Within r2SCAN+U, Cu2Ti5O12 in P21/c is found to have a theoretical density of 4.72 g/cm³ and a formation energy ΔEcp relative to the most competing phases of 49 meV atom⁻¹.
cubic LaAlO3 in Pm-3m was studied in r2SCAN+rVV10, where its heat of formation equals -3.71 eV atom⁻¹. Experimentally, LaAlO3 (perovskite, R-3c) has a formation enthalpy of -1801.6 kJ/mol (298 K).
Within DFT-r2SCAN, KGa2TiSbO8 in #84 (face: (1 2 2)) is found to have an average surface energy of the equilibrium crystal shape of 0.69 J m-2, a surface area fraction of the dominant form on the equilibrium crystal shape of 74 %, a flatness of the Wulff polyhedron of 1, an elongation of the Wulff polyhedron of 2.02, an ECS sphericity of 0.82 and a 5 nm particle formation energy of -2.164 eV atom⁻¹.
Within DFT-r2SCAN, Co2TaGa in Fm-3m is found to have a shear modulus G of 107 GPa and a Young's modulus of 276 GPa.
Within DFT-r2SCAN, the (31-1) surface of CuMnS2 in Cm is found to have an E_surf of 0.56 J m-2.
Gd2O(CO3)2 in #150 was studied in DFT-HSE06, where its calculated Eg (direct) equals 4.85 eV, its theoretical density equals 5.59 g/cm³ and its formation energy ΔEcp relative to the most competing phases equals 126 meV atom⁻¹.
Within DFT-HSE06, PtHf7V8W4O48 in #1 is found to have a calculated bandgap energy of 3.76 eV.
Within r2SCAN+rVV10, Li4Ge in #87 is found to have an incompressibility of 29 GPa.